Simulation summary

bare Ru(0001) surface, band of the antisymmetric Mo-F stretch of F bonded to Mo and Ru (mixed with the Ru-F stretch of F bonded to Mo and Ru; skeletal bend at Mo bonded to five F and three Ru; the lower in wavenumber of 2 such; one mode per cell) at the reacting site after the step MoF6 → MoF5* + F*, 1.0 nm² supercell | rev-vdW-DF2 (remark: not checked against measurements; the product may have lower forms) | infrared intensity (per cell, field normal to the surface): 0.0 km/mol